Calculations on a two-dimensional crystal of In2SiS2Se (P-1) (thickness 1 layer) with LDA yield a calculated smallest direct gap of 2.096 eV. Calculations on the (110) face of Zr3Ba2O8 (C2/m) (5.7 Å slab) with GGA-PBEsol yield a calculated smallest direct gap of 3.680 eV. Calculations on the (101) face of ZnBaSe2 (P4_2/m) (4.3 Å slab) with HSE03+SOC yield a calculated smallest direct gap of 2.769 eV. With sX-LDA, we obtain for the (110) face of ULi4O5 (I4/m) (14.2 Å slab) a calculated smallest direct gap of 3.724 eV.